First-principles data

HSE06 predicts that NaGeAs3 (P21/m) has a calculated bandgap of 0.8 eV.

r2SCAN predicts that Zr3PdPt2In2Ga (Amm2) has an interband ε_2 at 0.5 eV of 10, an interband ε_2 at 0.75 eV of 21, an interband ε_2 at 1 eV of 33, an interband ε_2 at 1.25 eV of 24, an interband ε_2 at 1.5 eV of 23 and an interband ε_2 at 2 eV of 32.

r2SCAN+rVV10 predicts that AgMn2InSe4 (I-42m) has a bulk modulus B of 54 GPa.

r2SCAN predicts that BaCd2Ge2 (I4/mmm) has an absorption cross section per particle volume (C_abs/V) for a small sphere immersed in water, 400 to 700 nm of 13 μm²/μm³ and an absorption cross section per particle volume (C_abs/V) for a small sphere immersed in water, 700 to 1350 nm of 4.5 μm²/μm³.

r2SCAN gives MgRuO4 (P2/c) a Mg-site V_zz of 0.72 ×10²¹ V/m², an EFG asymmetry parameter η at the Mg site of 0.67, a magnitude of e²qQ/h at the Mg site of 3.48 MHz, a highest Mg NQR frequency of 0.972 MHz, a Ru-site V_zz of -10.9 ×10²¹ V/m² and an EFG asymmetry parameter η at the Ru site of 0.89.

r2SCAN gives Ca2SnS3 (Immm) a mean Ca Bader volume of 13.5 Å³, a mean Sn Bader volume of 22.2 Å³ and a mean S Bader volume of 31.2 Å³.

r2SCAN gives CaYB12 (Fm-3m) an absorption cross section per particle volume (C_abs/V) for a small sphere immersed in water, 400 to 700 nm of 4.5 μm²/μm³ and an absorption cross section per particle volume (C_abs/V) for a small sphere immersed in water, 700 to 1350 nm of 22 μm²/μm³.

r2SCAN gives NdNiP (P63/mmc) an electronic density of states at the Fermi level N(E_F) of 0.61 per eV per atom.